HSE06 hybrid DFT gives Mg2CdHgZn4Te8 [Amm2] an E$_{mix}$ (ref. MgCdZn$_2$Te$_4$ and MgHgZn$_2$Te$_4$, both I$\bar{4}$2m) of -0.010 meV atom⁻¹.